Simulation summary

Within rev-vdW-DF2//r2SCAN+rVV10, the reaction [C4H7O2]* + HfCl4 → Cl* + [C4H7O2]HfCl3 at a full inhibitor layer of butanoic acid (bound by nPrCOOH + NH2* → C4H7O2* + NH3; 4.3 per nm²), less one molecule per cell, on non-crystalline Si₃N₄ with 4.3 surface NH₂ and 4.3 surface NH per square nanometer (A = 1.16 nm² per cell) (remark: not checked against measurements; an unconfirmed saddle; its edge-sharing tetrahedra may be unusually reactive; one patch of a glass that a learned potential made; the slab has a lower form) is found to have a transition-state energy (relative to the separated reactants) of 0.57 eV and an activation barrier (from the adsorbed state) of 1.80 eV.

The reaction O-H* + HfCl4 → O-HfCl3* + HCl at a full inhibitor layer of trimethoxy(phenyl)silane (bound by SiPh(OMe)3 + H* → SiC8H11O2* + CH4O; 2.5 per nm²) on a-HfO₂ (6.7 OH/nm²) (A = 1.19 nm² per cell) was studied in HSE06-D3(BJ)//r2SCAN+rVV10 (remark: not checked against measurements; an unconfirmed saddle; one patch of a glass that a learned potential made; other bonds change too), where its transition-state energy (relative to the separated reactants) equals 0.30 eV, its activation barrier (from the adsorbed state) equals 1.35 eV and its shift of the transition-state energy by the inhibitor (inhibited less uninhibited surface, each at its best site) equals 2.07 eV.